{"compound": "a-Al2O3 slab with 7.2 surface OH per nm²", "system": "reaction O-H* + Hf(NEtMe)4 → O-Hf(NEtMe)3* + HNEtMe (Hf(NEtMe)4 = tetrakis(ethylmethylamido)hafnium), cell footprint 2.22 nm², gas pressure set to 10 Pa", "method": "transition-state theory on optB88-vdW//r2SCAN+rVV10", "remark": "r2SCAN+rVV10 missed its lab check on sticking probabilities; an upper limit; no saddle was found; one patch of a glass that a learned potential made; the slab has a lower form; with estimated vibrations", "log10 of the reactive sticking coefficient at 250 °C": 0.0}
{"compound": "the aqueous cleavage of the Si-N bond of SiH3-NHSiH3 (a cluster model of hydrogen-rich nitride or polysilazane) by water", "system": "3 further explicit waters, in pure water, associative path", "method": "ωB97M-V/SMD//B3LYP-D4", "remark": "this method missed its lab check", "relative electronic energy of the pre-reactive complex (separated reactants set to zero) [kJ mol⁻¹]": -20.8, "Eel(TS1) − Eel(separated reactants) for Si–O bond formation with 4 H transfers [kJ mol⁻¹]": 60.8, "Eel(INT1, adduct) − Eel(separated reactants) [kJ mol⁻¹]": -33.1, "electronic energy of TS2 (Si–O bond formation) relative to separated reactants [kJ mol⁻¹]": 34.8, "ΔEel(separated reactants → adduct IM2) [kJ mol⁻¹]": 10.6, "electronic energy of the post-reaction complex with respect to the separated reactants [kJ mol⁻¹]": -45.7}
{"compound": "L12 LaSn3", "system": "orientation-averaged, single crystal, diffuse surface scattering (p = 0)", "method": "PBEsol + a Boltzmann size-effect model", "remark": "not checked against measurements; its bulk resistivity comes from a calculation that missed its lab check; the lattice has imaginary phonons at 295 K in one or more functionals", "resistivity of a 5 nm wide square wire at 295 K [μΩ cm]": 37.7, "resistivity of a 10 nm wide square wire at 295 K [μΩ cm]": 28.1, "resistivity of a 20 nm wide square wire at 295 K [μΩ cm]": 23.4, "resistivity of a 50 nm wide square wire at 295 K [μΩ cm]": 20.8}
{"compound": "initially bare Al(111), after adsorbing 1.2 O per nm²", "system": "removal of one surface atom as Al(g), 0.83 nm² cell", "method": "r2SCAN+rVV10", "remark": "not checked against measurements; an upper bound", "E_removal (easiest site found, any ligands from the surface) [eV]": 4.80}
{"compound": "solid Ti(C9H13)(C5H5)Cl2 (C9H13 has SMILES CCCCc1ccc[cH-]1)", "system": "molecular crystal, space group Pna21, 4 formula units per primitive cell, hypothetical packing copied from the Zr analogue", "method": "r2SCAN+rVV10//rev-vdW-DF2", "remark": "the same calculation in rev-vdW-DF2 missed its lab check on differences between like compounds", "sublimation energy excluding zero-point and thermal contributions [kJ mol⁻¹]": 137.1, "approximate solid-to-gas enthalpy change at 298 K (static energy change − 2RT) [kJ mol⁻¹]": 132.1}
{"compound": "the reaction CH3CH2CH2* → CH3CH2CH* + H* on Si-terminated tetragonal MoSi2(112)", "method": "r2SCAN+rVV10//rev-vdW-DF2", "remark": "not checked against measurements", "ΔE_rxn (species adsorbed separately) [eV]": 0.37}
{"compound": "InGaZnO4 in a low-density amorphous state at 5.53 g/cm³", "system": "O atom (bonded to 2 In and 2 Zn at 1.97 to 2.41 Å), undefected host, quenched structure no. 7", "method": "r2SCAN with semicore states", "remark": "such values missed their lab check; a learned potential made the glass", "¹⁷O quadrupolar coupling constant C_Q [MHz]": -1.44}
{"compound": "the gas-phase reaction AuCl(PEt3) → AuCl + PEt3", "method": "a collision-limit estimate on CCSD(T)//PBE0-D3(BJ)", "remark": "not checked against measurements", "maximum possible log10 k∞ at 200 °C, k∞ in s⁻¹": -15.3, "maximum possible log10 k∞ at 300 °C, k∞ in s⁻¹": -9.4, "maximum possible log10 k∞ at 400 °C, k∞ in s⁻¹": -5.2}
{"compound": "gas-phase reaction Ir(MeCp)(chd) → Ir(chd) + MeCp", "system": "chd: 1,3-cyclohexadiene", "method": "a collision-limit estimate on ωB97M(2)//PBE0-D3(BJ) with Lindemann falloff", "remark": "not checked against measurements", "log10 of the upper-bound rate coefficient in s⁻¹ (300 °C, 100 Pa N2 buffer gas)": -29.5}
{"compound": "gaseous SiH2ClI", "system": "name: chloroiodosilane", "method": "r2SCAN-D4//ωB97X-D3(BJ)", "remark": "this method's mean absolute error is over its lab check's limit", "vertical IE [eV]": 9.79}
{"compound": "SiMe3(NMe2) adsorbed on β-Si3N4(0001) with 6.0 OH and 6.0 NH per nm²", "system": "not dissociated, surface concentration 0.67E14 cm-2", "method": "CCSD(T)-corrected RPA+rSE//r2SCAN+rVV10", "remark": "not checked against measurements; the surface is metastable, as it has a lower form", "adsorption energy (negative if bound) [eV]": -0.79}
{"compound": "Y5Ge4", "space_group": "Cmce", "system": "r2SCAN-optimized geometry with lattice parameters b < c < a", "method": "r2SCAN + Boltzmann transport with a constant relaxation time", "remark": "this method missed its lab check on Hall coefficients for a constant mean free path; so anisotropic that a polycrystal's value can lie far from the mean", "initial slope dρ_H/dB of the ordinary Hall resistivity for B ∥ a at 295 K (negative if electron-like) [×10⁻¹⁰ m³/C]": 15.7, "ordinary Hall effect (OHE) coefficient in a weak b-axis magnetic field at 295 K (negative for electrons) [×10⁻¹⁰ m³/C]": 3.18, "RH (ordinary, B → 0, B ∥ c, T = 295 K, negative if electron-like) [×10⁻¹⁰ m³/C]": 9.12, "ordinary ⟨RH⟩ (295 K, B → 0, orientation average) [×10⁻¹⁰ m³/C]": 9.34}
{"compound": "In-Ga-Zn oxide (amorphous, 5:1:6 metal atomic ratio)", "system": "O atom (bonded to 4 In; 2.61 Å from the defect) at an O vacancy holding two H (charge 0; as two H on metals; the missing O was bonded to 3 In; nearest metals In at 2.0 Å, In at 2.4 Å, In at 2.5 Å, In at 2.6 Å and In at 3.1 Å)", "method": "HSE06 on r2SCAN geometries", "remark": "such values missed their lab check; a learned potential made the glass; includes a lasting rearrangement of the glass", "¹⁷O quadrupolar coupling constant C_Q [MHz]": 2.95}
{"compound": "SrTiO3 with an amorphous structure", "system": "reaction Ti-O + H2O → Ti-OH + H-O of one molecule with one Ti-O bond, at a representative 1.78 Å Ti–O bond, attacked Ti coordinated by 4 O, leaving O by 1 Ti and 3 Sr at 99°, 108° and 133° to the bond", "method": "PBE0-D3(BJ) on r2SCAN+rVV10 geometries", "remark": "the same calculation in r2SCAN+rVV10 missed its lab check on reaction energies; a learned potential made the glass; other bonds change too; the search is unsure in glasses with a metal; the attacked bond doesn't fully break", "reaction energy ΔE referenced to the isolated molecule and the bare glass, negative if favorable [eV]": -0.10}
{"compound": "interstitial hydrogen impurity just beneath the (111) face of rhodium", "system": "least strongly bound atom of the H adlayer (10.6 nm⁻², 6 per cell), lowest-energy site at a depth of up to 2.15 Å, other adatoms remaining on the surface", "method": "RPBE on rescaled rev-vdW-DF2 geometries", "remark": "the same calculation in rev-vdW-DF2 missed its lab check on pure metals", "energy referenced to hydrogen adsorbed on the surface [eV]": 0.62}
{"compound": "pristine (100) facet of Cu", "system": "ordered monolayer of the phosphonic acid C4H11O3P (R-PO(OH)2 → RPO3H* + ½ H2, R = butyl)", "method": "rev-vdW-DF2", "remark": "this kind of calculation missed its lab check; at one density or more, a proton has passed between the heads, so the equation gives their average form", "surface density that minimises the energy per adsorbed molecule (3.94, 4.51 and 5.26 compared) [molecules/nm²]": 4.51}
{"compound": "interstitial Cl in amorphous In-Ga oxide (In:Ga = 2:1)", "system": "charge -1, as a chloride ion, with Cl bonded to Ga at 2.57 Å, In at 2.77 Å, In at 2.95 Å", "method": "r2SCAN", "remark": "a learned potential made the glass", "highest harmonic vibrational frequency of the defect atoms (host fixed) [cm^-1]": 242, "net Bader charge of that chlorine atom [e]": -0.71}
{"compound": "amorphous ZrO2", "system": "one Kr atom, at one cell's bottleneck, in a ring of 5 Zr and 5 O atoms, centred 1.12 Å from the nearest atom of the undisturbed glass, closest contact Kr to O 2.48 Å", "method": "r2SCAN+rVV10", "remark": "not checked against measurements; a learned potential made the glass; bonds of the glass change; one of the path's saddles is unconfirmed, so the barrier may be too low; a lower path may be missing", "Ea for permeation (highest transition state on the easiest route through the glass vs. the free gas) [eV]": 5.92, "migration barrier from the lowest-energy site to the highest saddle point on the most favorable path through the glass [eV]": 4.31, "change in the permeation barrier due to zero-point motion [eV]": 0.03}
{"compound": "gas-phase ligand-exchange reaction IrH(CO)4 + Al(CH3)3 → Ir(CH3)(CO)4 + AlH(CH3)2", "method": "ωB97M-V//ωB97X-D3(BJ)", "remark": "not checked against measurements", "activation enthalpy at 298 K relative to the separated reactants on the singlet surface [kJ mol⁻¹]": 181.3}
{"compound": "SiO2(101) surface in the α-cristobalite phase with a silanol number of 4.9 OH/nm² (single silanols)", "system": "etch step (*O)SiF3 + CHF3(g) → *OCHF2 + SiF4(g) (CHF3 breaking the last Si-O back bond; once the site has reacted with 2 HF), 1.63 nm² surface cell", "method": "r2SCAN+rVV10", "remark": "so low a frequency is only rough", "ν_imag(TS) (lower bound) [cm^-1]": 74}
{"compound": "zinc-blende AlAs", "system": "F_As center, q = +2, F displaced from the lattice site after relaxation", "method": "HSE06", "interatomic distance from F to each of its 2 nearest Al among the neighbours of F and of its original site [Å]": 1.92, "spring constant for stretching between fluorine and each of the 2 closest aluminum atoms adjacent to it or to its initial position [eV/Å²]": 2.0, "F–Al distance (3rd to 4th nearest Al among the neighbors of F and of its initial site) [Å]": 3.68, "F–Al stretching force constant for the 3rd to 4th nearest Al among the neighbors of F and of its initial site [eV/Å²]": -0.3}
{"compound": "gaseous GeO(OH)⁺", "system": "singlet, cation of: hydroxooxogermanium", "method": "ωB97X-D3(BJ)", "Hirshfeld charge q(Ge) [e]": 1.11, "Hirshfeld charge q of the O atom bonded only to the central Ge [e]": -0.21, "charge on the hydroxy group from Hirshfeld population analysis [e]": 0.10}
{"compound": "self-trapped holes (peroxide, charge state +2) in amorphous Ga-Zn-O (Ga:Zn = 1:2)", "system": "on atoms up to a few Å from a valence-band-edge O atom initially bound to Ga at 1.82 Å and to Zn at 1.90 and 1.92 Å, Fermi energy at the conduction band edge, with respect to the perfect film", "method": "HISS", "remark": "a learned potential made the glass; not checked against measurements, and a related check on crystals missed; one site in one model", "defect formation energy E^f[X^q] for q = +2 [eV]": 4.79}
{"compound": "Si0.25Ge0.75(001)-(2×1):H, with the reaction site excluded from the H coverage", "system": "reaction Cl* + H* → HCl(g) (recombinative desorption) at the two atoms of one dimer (Si-Cl and Si-H), 2.51 nm² surface cell", "method": "HSE06-D3(BJ)//r2SCAN+rVV10 with a ωB97M-V cluster correction", "remark": "r2SCAN+rVV10 missed its lab check on barriers; one random arrangement of the alloy", "barrier height [eV]": 2.83, "Ea,rev (from adsorbed products) [eV]": -0.03, "maximum uphill energy along the full pathway through desorption, from any state to any later one [eV]": 3.09}
{"compound": "NH2/OH/NH-terminated amorphous Si2N2O (1.7, 3.4 and 3.4 groups/nm², respectively)", "system": "reaction N-H* + SiHCl3 → N-SiHCl2* + HCl, 1.18 nm² supercell", "method": "rev-vdW-DF2//r2SCAN+rVV10", "remark": "not checked against measurements; its edge-sharing tetrahedra may be unusually reactive; one patch of a glass that a learned potential made; the product isn't quite the equation's; the slab has a lower form", "reaction energy including product desorption, relative to the separated reactants [eV]": 0.00}
{"compound": "the gas-phase dissociative ionization e⁻ + TiS → Ti⁺ + S + 2 e⁻", "method": "CCSD(T)//ωB97X-D3(BJ)", "remark": "not checked against measurements; a large triples correction", "thermodynamic threshold energy at 0 K [eV]": 11.64}
{"compound": "Cu2O(100) with bridging OH at an areal density of 5.6/nm², standing in for copper's native oxide", "system": "reaction O-H* + hexyne → O-(hexyne·H)* (hexyne = 3-hexyne), 1.43 nm² supercell", "method": "r2SCAN+rVV10", "remark": "not checked against measurements", "reaction energy with the products still adsorbed, referenced to the separated reactants [eV]": -1.62}
{"compound": "gaseous HfF2(NMe2)2⁺", "system": "doublet, cation of: bis(dimethylamido)difluorohafnium", "method": "ωB97X-D3(BJ)", "angle between two Hf–N bonds [degrees]": 95}
{"compound": "gaseous SeO(OH)⁻", "system": "singlet, anion of: hydroxooxoselenium", "method": "ωB97X-D3(BJ)", "Hirshfeld charge q(Se) [e]": -0.15, "Hirshfeld charge q of the O atom bonded only to the central Se [e]": -0.58, "charge on the hydroxy group from Hirshfeld population analysis [e]": -0.27}
{"compound": "a-HfO2 slab with 6.7 surface OH per nm²", "system": "reaction [C5H7O2]* + HfCl4 → Cl* + [C5H7O2]HfCl3* at a full inhibitor layer of acetylacetone (enol) (bound by Hacac + OH* → C5H7O2* + H2O; 3.3 per nm²), 1.19 nm² supercell", "method": "HSE06-D3(BJ)//r2SCAN+rVV10", "remark": "not checked against measurements; one patch of a glass that a learned potential made; the top may be a constrained point on the way into the layer", "apparent barrier (transition state vs. separated reactants) [eV]": -0.65}
{"compound": "pristine (110) facet of Mo", "system": "ordered monolayer of the phosphonic acid C10H6F17O3P (R-PO(OH)2 → RPO3H* + ½ H2, R = 1H,1H,2H,2H-perfluorodecyl), molecular coverage 2.38 nm⁻², 1 per periodic cell", "method": "optB88-vdW on rev-vdW-DF2 geometries", "remark": "not checked against measurements", "energy change per molecule on reaction of the gas with the uncoated surface (negative if energy is released) [eV]": -3.81}
{"compound": "bare RuAl(110)", "system": "surface Ru atom (bonded to 6 Al and 4 Ru, and to O and C of the adsorbate; 0.1 Å above the adsorbate-free surface's top heavy atom) beside reacted Co(CO)3(NO) (split into C2CoNO3 (on Al and Ru) and CO (on Ru)), coverage 1.00 per nm²", "method": "r2SCAN on r2SCAN+rVV10 geometries", "remark": "other products may be lower", "ground-state Bader charge of Ru [e]": -1.43, "Ru Bader charge (core-hole state, incl. hole charge) [e]": -1.31}